Simulation summary

Compound, Symmetry, Functional, Volume [Å³ per atom]
SiGe3O8, P3m1, SevenNet-0 (machine-learned potential), 20.1